DFT results

amorphous In-Ga-Zn oxide (In:Ga:Zn = 3:1:1), O atom (bonded to 2 In and 1 Ga at 1.82 to 2.09 Å), defect-free, quenched sample 7; LAK on r²SCAN geometries (remark: such values missed their lab check; a learned potential made the glass); oxygen-17 quadrupolar coupling C_Q 4.66 MHz
an intermediate of the gas-phase ligand exchange MoO2Cl2 + BBr3 → MoO2BrCl + BBr2Cl, singlet, with both the old and the new bonds; r²SCAN-D4//ωB97X-D3(BJ) (remark: not checked against measurements); ΔH_298 with respect to the isolated reactants 30.5 kJ/mol
Si2N2O [Cmc21], N on O's site next to a vacancy of O, in its lowest form at each charge; DD-r²SCAN (remark: not checked against measurements); min eig(Pij), elastic dipole tensor, q = +1, EF − E_VBM = 0 (positive for expansion) 5.2 eV; elastic dipole tensor, middle principal component, q = +1, EF at VBM, positive if the defect expands the lattice 7.4 eV; P_max(q = +1, EF = E_VBM), largest eigenvalue of the elastic dipole tensor (positive = expansion) 9.2 eV
the reaction NiCp2* → Ni(cyclo[CCHCHCHCH])(Cp)* + H* on Ni/Si-terminated NiSi(111) precovered with 7.8 Ni per nm², 1.54 nm² cell; r²SCAN+rVV10//rev-vdW-DF2 (remark: the same calculation in rev-vdW-DF2 missed its lab check on clean surfaces' barriers; the barrier may be far too high, as the path may not begin at the reactant's lowest pose; it binds differently on the clean surface); ΔEa,app (covered − clean), with gas-phase reference states -1.13 eV
amorphous 3:2:1 indium-gallium-zinc oxide, O atom (bonded to 2 In and 1 Ga; 3.79 Å from the defect) at an O vacancy holding one H (charge -1; as H on metal; the missing O was bonded to 1 In and 2 Ga; nearest metals Ga at 1.8 Å, In at 2.4 Å, Ga at 2.8 Å, In at 3.4 Å and Ga at 3.5 Å); HSE06 on r²SCAN geometries (remark: such values missed their lab check; a learned potential made the glass; it may ionize in a larger cell; metals trap two of the electrons, and in HSE06 such forms are almost never as stable as charge +1); oxygen-17 quadrupolar coupling C_Q 4.35 MHz
gas-phase ligand exchange TaH3Cp2 + SiH2Cl2 → TaH2Cp2Cl + SiH3Cl; transition-state theory with Eckart tunneling on ωB97M-V//ωB97X-D3(BJ) (remark: not checked against measurements; part of the path wasn't followed, so the barrier may be higher); high-pressure-limit log₁₀(reaction efficiency per collision) at 100 °C -16.6; high-pressure-limit log₁₀(reaction efficiency per collision) at 200 °C -14.3; high-pressure-limit log₁₀(reaction efficiency per collision) at 300 °C -12.7; high-pressure-limit log₁₀(reaction efficiency per collision) at 400 °C -11.6
a single Re adatom on Ir(111); r²SCAN+rVV10; shortest interatomic distance to Ir at the top of the lowest hopping barrier 2.31 Å; height h at the TS of the most favorable hop, above the top atom of the clean surface 1.82 Å; atoms-in-molecules (AIM) charge at the saddle point of the minimum-barrier hop 0.45 e; adatom spin moment magnitude (Hirshfeld) at the lowest-barrier hopping saddle point 1.72 Bohr magnetons
rearranged form of amorphous Si3N4 with NH2 and NH, one impact of a neutral 35 eV Ar atom, incident along the normal, aimed at a point 0.1 Å from the highest Si atom, on a line that passes 0.60 Å from H 0.7 Å above the top and 0.66 Å from N at the top, slab at 0 K, depths below the host's highest atom, negative above it; r²SCAN molecular dynamics (remark: the total energy wasn't well conserved; one trajectory, not a mean; a learned potential made the glass); slab kinetic energy at 1 fs 0.00 eV; slab kinetic energy at 6 fs 0.00 eV; slab kinetic energy at 11 fs 0.04 eV; slab kinetic energy at 16.1 fs 1.46 eV; slab kinetic energy at 21.2 fs 6.27 eV; slab kinetic energy at 22.6 fs 8.24 eV